DFT results

CoPt2Ni in Pmm2, neutral Pt-on-Ni antisite, 32-atom cell, from the pure elements | GGA-PBEsol | formation energy 0.10 eV